First-principles data

According to r2SCAN, an isolated Cu solute atom in TaNb₂W₂ (Cmcm) has a ΔH_sol(Cu) of 0.51 eV, a copper solution energy E_sol at saturation of 0.53 eV, a change in crystal volume on incorporating a single copper impurity of -2.6 Å^3 and a ΔH_sol(saturation) − ΔH_sol(elemental reference) of 0.03 eV.

At the HSEsol level, Ag₈In₈Te₇Se₈I (C2) shows a volume per atom of 30.3 Å³ per atom.

At the r2SCAN level, MnP-type FeAs (Pnma) shows a crystal density of 7.76 g/cc, an E_hull (compound itself excluded from the hull) of -2 meV/atom, an E_coh of 3.87 eV per atom and a density of states at the Fermi energy of 0.08 per eV per atom. Experimentally, it has a density of 7.86 g/cm³.

According to r2SCAN, Sc₅SbTe₄ (I4/m) has a crystal density of 5.58 g/cc, an E_hull (compound itself excluded from the hull) of 55 meV/atom, an E_coh of 4.43 eV per atom and a density of states at the Fermi energy of 0.71 per eV per atom.

According to r²SCAN+U, the (10-1) surface of Fe2B2O5 (P-1) has a surface energy of 0.58 J/m².

According to r2SCAN, Li₈Ta₇WO₂₄ (P1) has a bulk modulus K of 85 GPa.

According to r2SCAN, the (100) surface plane of KSr₂Si₃O₈(OH) (P1̄) has a valence band maximum below the vacuum level of 6.59 eV.

At the optB86b-vdW level, GeSi₇ (P4̄3m) shows a magnetic moment of 0.00 μB/atom.

At the r²SCAN+rVV10 level, CBrF₃ (Cmc2₁) shows a magnetic moment of 0.00 μB/atom.

At the r2SCAN level, the (112) ScPtCu₂ surface (I4/mmm) shows a surface energy of 1.55 J/m².

At the r2SCAN level, the (100) surface of Zr2O(PO4)2 (Cmce) shows a surface energy of 0.61 J/m².

At the the study of a defect (r²SCAN, against HSE06's band edges) level, Ni at the In position in InS (Pnnm) shows an E_form (mid-gap Fermi level, growth conditions favoring the defect) of 1.73 eV.

At the r²SCAN+rVV10 level, double perovskite Ba₂MgTeO₆ shows an elastic shear modulus of 84 GPa and a Young's modulus of 208 GPa.

According to HSEsol, BiIn₈Ga₁₆Al₇O₄₈ (C2) has a volume per atom of 11.0 Å³ per atom.

At the r2SCAN level, the (010) Ho₂Nb₃Si₄ surface (Pnma) shows an E_vac − EF of 4.53 eV.

According to r2SCAN, a neutral Sr vacancy in SrCa(O2)2 (C2/m) (Sr-rich) has a formation energy of 7.30 eV.